Zn2SiO4(010) surface (space group Pbam), 4.7 Å slab
functional: r²SCAN
surface energy: 1.21 J/m2

PdNiGe2 (space group Pmn21), (100) surface, 7.0 Å film
functional: PET-OMat-S (machine-learned potential)
surface energy: 1.10 J/m2

ordered In0.75Ga0.25Te(100) surface (space group I-42m), 12.4 Å slab
functional: LDA
remark: doubtful: it includes the strain energy of another functional's geometry
surface energy: 0.27 J/m2

TlSbPBr(11-20) surface (space group R3m), 7.9 Å slab
functional: LDA
remark: doubtful: it includes the strain energy of another functional's geometry
surface energy: 0.35 J/m2

Co(001) surface (space group Fd-3m), 7.6 Å slab
functional: EAM (force field)
surface energy: 2.66 J/m2
experimental value: Co (phase not stated): mean surface energy = 2.282 J/m² (high temperature, printed temperature unit doubtful)

CrCo intermetallic (space group P4/mmm), (110) face, 6.9 Å slab
functional: GGA-PBEsol
remark: doubtful
surface energy: 3.65 J/m2

Ge3SSeTe (space group P3m1), (11-20) surface, 9.9 Å film
functional: GGA-PBE
remark: doubtful: it includes the strain energy of another functional's geometry
surface energy: 0.22 J/m2

zirconium beryllium silicide ZrBeSi (space group P6_3/mmc), (11-20) face, 9.3 Å slab
functional: WC
remark: doubtful: it includes the strain energy of another functional's geometry
surface energy: 2.52 J/m2

tantalum molybdenum nitride TaMoN2 (space group P-3m1), (10-10) face, 5.0 Å slab
functional: GGA-PBE
surface energy: 1.84 J/m2

GeTi2O6(001) surface (space group C2), 5.9 Å slab
functional: GGA-PBEsol
surface energy: 1.56 J/m2

ordered Cd0.5Mg0.5S0.5Te0.5(11-20) surface (space group P3m1), 6.5 Å slab
functional: GGA-PBEsol
surface energy: 0.32 J/m2

zinc-blende BP(110) surface (space group F-43m), 6.4 Å slab
functional: PBE+D3(BJ)
remark: doubtful: it includes the strain energy of another functional's geometry
surface energy: 2.42 J/m2

tungsten titanium silicide WTiSi2 (space group P-6m2), (010) face, 5.9 Å slab
functional: r²SCAN
remark: doubtful: it includes the strain energy of another functional's geometry
surface energy: 2.11 J/m2

Al3PAs2(100) surface (space group I-4m2), 4.0 Å slab
functional: revPBE
remark: doubtful: it includes the strain energy of another functional's geometry
surface energy: 0.53 J/m2

yttrium aluminum silicide Y2AlSi2 (space group Immm), (100) face, 4.1 Å slab
functional: r²SCAN
remark: doubtful: it includes the strain energy of another functional's geometry
surface energy: 1.34 J/m2

TiMo2 intermetallic (space group P2_1/m), (010) face, 8.8 Å slab
functional: EAM (force field)
surface energy: 1.89 J/m2